Relaxed structures from a DFT study of a free-standing (001) film of 6 cation layers cut from antipolar orthorhombic (Pbca) HfO2; indexed on a 10.0 × 5.2 × 5.0 Å cell, bare, doped with 2 La for Hf and 1 O vacancy per 52 Å² cell

They can include metastable forms, forms that only their symmetry keeps from distorting, and reference structures, such as a clean host or a free molecule. Many lattices were held, and may come from another functional. Learned potentials proposed many of the starting structures, and made any amorphous part.

A film (22 Hf, 2 La and 47 O atoms), relaxed in r2SCAN+rVV10:
71
Lattice="5.2154 0 0 0 9.9764 0 0 0 30.6" pbc="T T F"
O 1.592 2.004 7.01
O 4.199 2.913 7.006
Hf 5.155 1.486 7.963
Hf 2.55 3.427 7.967
O 3.861 9.958 8.749
O 1.255 4.921 8.775
O 1.147 9.797 8.841
O 3.756 5.081 8.867
O 1.056 2.396 9.469
O 3.667 2.506 9.462
Hf 2.481 0.85 10.009
Hf 5.086 4.048 10.033
Hf 2.464 6.036 10.114
Hf 5.078 8.841 10.095
O 0.648 7.024 10.636
O 3.251 7.859 10.617
O 4.047 0.191 11.332
O 1.434 4.717 11.369
O 3.901 5.209 11.404
O 1.297 9.685 11.372
O 2.052 2.013 12.031
O 4.658 2.906 12.01
Hf 0.259 1.175 12.643
Hf 0.254 6.089 12.611
Hf 2.855 8.767 12.577
Hf 2.874 3.736 12.662
O 2.018 7.033 13.232
O 4.638 7.843 13.179
O 3.929 0.18 13.826
O 1.321 4.707 13.902
O 4.052 5.19 13.926
O 1.444 9.708 13.855
O 3.339 2.86 14.535
O 0.711 2.044 14.571
Hf 2.522 1.09 15.134
Hf 2.485 6.055 15.147
Hf 5.137 8.764 15.062
Hf 5.095 3.815 15.207
O 3.361 7.808 15.699
O 0.74 7.038 15.792
O 4.064 0.151 16.306
O 1.356 9.689 16.34
O 1.418 4.699 16.459
O 3.915 5.193 16.474
O 2.059 2.05 17.059
O 4.6 2.867 17.067
Hf 0.268 1.115 17.541
Hf 2.877 8.683 17.558
Hf 0.254 6.106 17.734
Hf 2.84 3.834 17.771
O 2.055 7.015 18.297
O 4.621 7.836 18.373
O 3.876 0.181 18.765
O 1.435 9.589 18.831
O 1.363 4.795 19.036
O 4.043 5.2 19.042
O 0.569 1.798 19.434
O 3.044 2.895 19.688
Hf 2.445 1.044 19.971
Hf 5.084 9.182 20.174
Hf 2.563 6.052 20.258
La 5.128 3.608 20.581
O 1.21 7.63 20.872
O 3.825 7.719 21.068
O 3.783 0.372 21.359
O 1.182 0.258 21.461
O 1.302 5.197 21.675
O 3.8 5.239 21.77
Hf 0.003 6.597 22.154
La 2.411 8.917 22.684
O 0.517 7.812 23.594

A film (22 Hf, 2 La and 47 O atoms), relaxed in r2SCAN+rVV10:
71
Lattice="5.2154 0 0 0 9.9764 0 0 0 30.6" pbc="T T F"
O 1.573 2.013 7.02
O 4.179 2.919 7.016
Hf 5.136 1.495 7.974
Hf 2.531 3.435 7.978
O 1.236 4.931 8.784
O 3.843 9.967 8.76
O 3.738 5.09 8.876
O 1.129 9.806 8.852
O 1.039 2.405 9.479
O 3.649 2.514 9.473
Hf 2.463 0.859 10.02
Hf 5.068 4.057 10.042
Hf 2.447 6.046 10.124
Hf 5.06 8.85 10.106
O 0.63 7.033 10.645
O 3.233 7.869 10.627
O 4.029 0.201 11.344
O 1.416 4.726 11.378
O 3.884 5.217 11.412
O 1.278 9.694 11.384
O 2.034 2.021 12.043
O 4.64 2.914 12.021
Hf 0.235 6.101 12.619
Hf 2.838 8.778 12.589
Hf 0.241 1.183 12.655
Hf 2.856 3.745 12.671
O 2.002 7.041 13.233
O 4.621 7.855 13.191
O 3.91 0.191 13.839
O 1.301 4.716 13.908
O 4.033 5.199 13.93
O 1.426 9.716 13.869
O 3.32 2.872 14.547
O 0.691 2.055 14.584
Hf 2.502 1.101 15.147
Hf 2.464 6.07 15.146
Hf 5.117 8.779 15.079
Hf 5.076 3.826 15.214
O 3.335 7.823 15.708
O 0.719 7.045 15.783
O 4.041 0.172 16.322
O 1.335 9.704 16.356
O 1.4 4.718 16.468
O 3.893 5.205 16.473
O 2.04 2.068 17.073
O 4.581 2.888 17.085
Hf 0.25 1.134 17.554
Hf 2.874 8.697 17.575
Hf 0.214 6.121 17.728
Hf 2.821 3.858 17.781
O 2.011 7.046 18.335
O 4.631 7.871 18.314
O 3.876 0.193 18.792
O 1.441 9.614 18.844
O 1.313 4.805 19.043
O 3.991 5.239 19.042
O 0.561 1.81 19.453
O 3.021 2.923 19.703
Hf 2.444 1.068 19.987
Hf 5.133 9.22 20.193
Hf 2.457 6.078 20.263
La 5.099 3.635 20.586
O 3.771 7.735 20.913
O 1.168 7.682 21.011
O 3.832 0.402 21.39
O 1.236 0.289 21.474
O 1.192 5.241 21.728
O 3.694 5.256 21.727
Hf 5.019 6.634 22.151
La 2.635 8.958 22.688
O 4.595 7.888 23.584

A film (22 Hf, 2 La and 47 O atoms), relaxed in r2SCAN+rVV10:
71
Lattice="5.2154 0 0 0 9.9764 0 0 0 31" pbc="T T F"
O 1.525 2.084 7.017
O 4.137 2.995 7.031
Hf 5.097 1.578 7.992
Hf 2.478 3.519 7.973
O 1.194 5.043 8.738
O 3.803 0.095 8.829
O 3.69 5.202 8.832
O 1.088 9.916 8.929
O 0.999 2.521 9.465
O 3.594 2.626 9.492
Hf 5.03 4.177 9.996
Hf 2.412 0.977 10.085
Hf 2.415 6.166 10.087
Hf 5.003 8.969 10.174
O 0.584 7.142 10.618
O 3.2 7.967 10.694
O 1.377 4.843 11.318
O 3.967 0.308 11.428
O 3.848 5.315 11.359
O 1.231 9.776 11.483
O 1.977 2.114 11.992
O 4.612 3.01 12.025
Hf 2.805 3.844 12.599
Hf 0.181 6.26 12.561
Hf 0.199 1.286 12.703
Hf 2.814 8.914 12.697
O 1.948 7.17 13.214
O 4.593 7.977 13.264
O 1.268 4.862 13.812
O 3.969 5.327 13.844
O 3.904 0.311 13.979
O 1.401 9.806 14.051
O 0.687 2.188 14.515
O 3.253 2.961 14.455
Hf 5.036 3.971 15.042
Hf 2.417 6.196 15.085
Hf 2.447 1.246 15.237
Hf 5.053 8.892 15.247
O 3.26 7.952 15.7
O 0.721 7.167 15.853
O 1.369 4.831 16.363
O 3.852 5.338 16.401
O 3.89 0.263 16.567
O 4.511 3.001 16.744
O 1.161 9.781 16.707
O 1.847 2.223 16.967
Hf 0.067 1.427 17.611
Hf 2.849 3.885 17.648
Hf 0.201 6.009 17.741
Hf 2.749 8.641 17.664
O 4.44 7.74 18.202
O 1.679 7.206 18.642
O 1.247 4.457 18.905
O 3.714 2.452 19.021
O 4.013 5.036 18.985
O 3.16 9.759 19.298
O 0.81 1.294 19.454
La 0.081 8.912 20.16
Hf 5.148 3.267 20.421
Hf 2.626 1.376 20.609
La 2.48 5.535 20.658
O 1.818 3.184 21.128
O 4.335 1.802 21.494
O 1.128 7.224 21.541
O 4.756 4.875 21.65
O 3.802 7.771 21.599
O 1.838 9.916 21.834
Hf 4.771 6.545 22.873
Hf 2.131 8.237 22.914
O 2.99 6.515 23.641
O 0.523 7.876 23.983

A film (22 Hf, 2 La and 47 O atoms), relaxed in r2SCAN+rVV10:
71
Lattice="5.2154 0 0 0 9.9764 0 0 0 30.9" pbc="T T F"
O 1.53 2.081 7.021
O 4.142 2.994 7.034
Hf 5.101 1.576 7.994
Hf 2.482 3.517 7.974
O 1.198 5.041 8.738
O 3.807 0.094 8.832
O 3.693 5.201 8.832
O 1.092 9.914 8.931
O 1.002 2.519 9.467
O 3.597 2.625 9.494
Hf 5.034 4.176 9.996
Hf 2.416 0.975 10.087
Hf 2.419 6.165 10.088
Hf 5.007 8.968 10.176
O 0.587 7.139 10.618
O 3.204 7.966 10.694
O 1.381 4.841 11.317
O 3.97 0.306 11.431
O 3.852 5.313 11.359
O 1.235 9.775 11.484
O 1.982 2.112 11.994
O 4.617 3.008 12.027
Hf 2.809 3.843 12.6
Hf 0.185 6.258 12.561
Hf 0.203 1.285 12.705
Hf 2.819 8.911 12.698
O 1.954 7.166 13.21
O 4.598 7.977 13.263
O 1.273 4.859 13.811
O 3.973 5.326 13.845
O 3.91 0.309 13.983
O 1.406 9.804 14.051
O 0.692 2.185 14.519
O 3.259 2.958 14.455
Hf 5.041 3.969 15.041
Hf 2.421 6.195 15.083
Hf 2.455 1.241 15.238
Hf 5.059 8.892 15.25
O 3.261 7.954 15.696
O 0.719 7.161 15.838
O 1.372 4.829 16.361
O 3.853 5.339 16.401
O 3.901 0.267 16.577
O 4.518 3.006 16.748
O 1.173 9.783 16.704
O 1.859 2.224 16.965
Hf 0.083 1.436 17.611
Hf 2.852 3.883 17.65
Hf 0.203 6.008 17.733
Hf 2.754 8.637 17.663
O 4.475 7.773 18.192
O 1.711 7.167 18.598
O 1.236 4.434 18.897
O 3.721 2.449 19.031
O 4.017 5.039 18.987
O 3.109 9.734 19.324
O 0.82 1.292 19.457
La 0.062 8.946 20.153
Hf 5.15 3.263 20.441
Hf 2.628 1.379 20.632
La 2.482 5.557 20.625
O 1.817 3.18 21.144
O 3.73 7.458 21.433
O 4.366 1.763 21.483
O 1.086 7.378 21.454
O 4.711 4.833 21.722
O 1.963 9.925 21.922
Hf 5.114 6.52 22.84
Hf 2.534 8.228 22.842
O 1.662 6.618 23.706
O 4.198 7.931 23.879

A film (22 Hf, 2 La and 47 O atoms), relaxed in r2SCAN+rVV10:
71
Lattice="5.2154 0 0 0 9.9764 0 0 0 30.5" pbc="T T F"
O 1.505 2.052 7.008
O 4.109 2.944 6.987
Hf 2.471 3.472 7.946
Hf 5.076 1.557 7.995
O 1.176 5.01 8.728
O 3.796 0.086 8.818
O 3.688 5.136 8.826
O 1.074 9.905 8.935
O 0.993 2.514 9.463
O 3.615 2.588 9.456
Hf 5.009 4.148 10.008
Hf 2.381 6.11 10.026
Hf 2.414 0.963 10.089
Hf 4.999 8.937 10.165
O 3.185 7.901 10.453
O 0.649 7.139 10.722
O 3.868 0.165 11.418
O 1.388 4.855 11.372
O 3.801 5.416 11.396
O 1.225 9.727 11.468
O 2.118 2.209 11.93
O 4.649 3.246 11.929
Hf 2.69 8.626 12.431
Hf 2.842 3.884 12.649
Hf 0.186 6.086 12.623
La 0.127 1.394 12.837
O 4.5 7.909 12.966
O 1.782 7.148 13.51
O 1.298 4.66 13.975
O 4.018 5.272 14.026
O 2.623 9.937 14.014
O 3.527 2.769 14.457
O 0.804 2.022 15.034
La 0.009 8.672 15.115
Hf 2.48 5.998 15.334
Hf 5.113 3.859 15.384
Hf 2.621 1.286 15.589
O 0.697 6.795 16.018
O 3.245 7.708 16.013
O 4.078 0.194 16.557
O 1.483 4.564 16.598
O 3.929 5.109 16.626
O 1.446 9.768 16.624
O 4.538 2.784 17.201
O 2.032 2.048 17.496
Hf 2.871 8.682 17.818
Hf 0.25 1.071 17.872
Hf 0.271 6.137 17.909
Hf 2.874 3.801 17.987
O 2.051 6.963 18.527
O 4.666 7.858 18.493
O 3.9 0.196 19.075
O 1.416 9.667 19.134
O 1.288 4.669 19.156
O 4.049 5.154 19.19
O 0.619 2.02 19.894
O 3.256 2.873 19.941
Hf 2.452 1.038 20.357
Hf 5.081 3.832 20.463
Hf 2.476 5.837 20.528
Hf 5.081 9.034 20.472
O 1.049 7.381 21.056
O 3.662 7.489 21.054
O 3.743 0.095 21.618
O 1.149 4.81 21.697
O 1.249 9.913 21.725
O 3.864 4.978 21.784
Hf 2.543 8.429 22.538
Hf 5.15 6.489 22.569
O 1.591 7.01 23.513
O 4.195 7.926 23.505

A film (22 Hf, 2 La and 47 O atoms), relaxed in r2SCAN+rVV10:
71
Lattice="5.2154 0 0 0 9.9764 0 0 0 30.5" pbc="T T F"
O 1.601 2.012 7.007
O 4.196 2.954 6.981
Hf 2.538 3.481 7.917
Hf 5.15 1.547 7.969
O 1.232 5.001 8.665
O 3.736 5.173 8.742
O 3.862 0.094 8.796
O 1.123 9.891 8.943
O 1.02 2.51 9.44
O 3.646 2.625 9.458
Hf 5.061 4.197 9.939
Hf 2.482 0.969 10.034
Hf 2.436 6.141 9.979
Hf 5.041 8.923 10.177
O 3.183 7.976 10.432
O 0.649 7.111 10.536
O 1.394 4.858 11.289
O 3.852 5.341 11.295
O 4.003 0.332 11.417
O 1.276 9.785 11.487
O 2.025 2.204 11.858
O 4.67 3.144 12.105
Hf 0.292 1.416 12.461
Hf 2.775 8.71 12.49
Hf 0.201 6.122 12.576
Hf 2.808 3.918 12.666
O 4.586 7.97 12.766
O 1.771 7.289 13.436
O 1.352 4.872 13.818
O 3.964 5.381 13.871
O 2.963 9.894 14.058
O 0.55 1.286 14.394
O 2.975 2.839 14.452
La 5.175 8.77 15.012
La 5.182 3.576 15.261
Hf 2.475 6.03 15.314
Hf 2.603 1.216 15.646
O 0.706 6.936 16.013
O 3.259 7.677 16.032
O 3.994 0.045 16.593
O 1.455 4.779 16.612
O 3.883 5.055 16.623
O 1.399 9.79 16.648
O 1.411 2.293 17.042
O 3.961 2.422 17.065
Hf 0.14 6.124 17.81
Hf 2.753 8.589 17.82
Hf 0.082 0.977 17.896
Hf 2.696 3.793 17.893
O 4.532 7.81 18.548
O 1.911 6.929 18.579
O 3.695 0.129 19.095
O 1.083 4.613 19.091
O 3.853 5.09 19.137
O 1.238 9.629 19.136
O 0.461 1.982 19.794
O 3.068 2.774 19.837
Hf 2.276 0.962 20.391
Hf 4.88 3.787 20.399
Hf 2.285 5.778 20.475
Hf 4.898 8.948 20.474
O 0.876 7.322 21.072
O 3.484 7.407 21.064
O 3.565 0.011 21.636
O 0.956 4.741 21.638
O 3.669 4.888 21.735
O 1.06 9.849 21.732
Hf 2.347 8.334 22.547
Hf 4.955 6.397 22.552
O 1.383 6.922 23.519
O 3.989 7.811 23.516

A film (22 Hf, 2 La and 47 O atoms), relaxed in r2SCAN+rVV10:
71
Lattice="5.2154 0 0 0 9.9764 0 0 0 30.6" pbc="T T F"
O 4.227 2.997 7.019
O 1.634 2.062 7.05
Hf 5.182 1.591 8.007
Hf 2.575 3.524 7.962
O 1.264 5.032 8.733
O 3.897 0.134 8.824
O 3.774 5.2 8.805
O 1.164 9.927 8.966
O 1.048 2.537 9.494
O 3.678 2.657 9.495
Hf 5.089 4.219 10.012
Hf 2.466 6.162 10.037
Hf 2.518 1.005 10.07
Hf 5.085 8.964 10.2
O 3.236 7.999 10.448
O 0.709 7.166 10.613
O 4.039 0.355 11.441
O 1.424 4.892 11.36
O 3.884 5.385 11.361
O 1.309 9.831 11.511
O 2.057 2.245 11.919
O 4.686 3.172 12.105
Hf 0.319 1.456 12.487
Hf 2.793 8.69 12.477
Hf 2.844 3.964 12.739
Hf 0.233 6.15 12.656
O 4.611 7.994 12.831
O 1.811 7.304 13.48
O 1.385 4.89 13.901
O 3.99 5.406 13.939
O 2.979 9.898 14.028
O 0.585 1.336 14.425
O 3.048 2.866 14.528
La 5.133 8.825 15.092
La 5.205 3.648 15.394
Hf 2.489 6.113 15.39
Hf 2.516 1.192 15.549
O 0.696 6.968 16.029
O 3.238 7.811 16.08
O 3.989 0.316 16.614
O 1.488 4.841 16.7
O 3.894 5.193 16.684
O 1.373 9.818 16.685
O 1.672 2.297 17.126
O 4.325 2.753 17.454
Hf 0.19 6.212 17.888
Hf 2.796 8.719 17.899
Hf 0.163 1.104 17.988
Hf 2.77 3.891 17.997
O 1.964 7.05 18.616
O 4.597 7.939 18.559
O 3.788 0.246 19.163
O 1.165 4.734 19.181
O 3.929 5.222 19.221
O 1.337 9.742 19.211
O 0.552 2.074 19.907
O 3.126 2.909 19.994
Hf 2.368 1.079 20.48
Hf 4.959 3.889 20.468
Hf 4.986 9.063 20.544
Hf 2.364 5.882 20.56
O 0.952 7.426 21.128
O 3.564 7.527 21.118
O 3.661 0.119 21.713
O 1.031 4.843 21.72
O 3.751 5.009 21.815
O 1.151 9.948 21.807
Hf 5.042 6.504 22.618
Hf 2.44 8.442 22.616
O 1.481 7.02 23.574
O 4.084 7.924 23.581
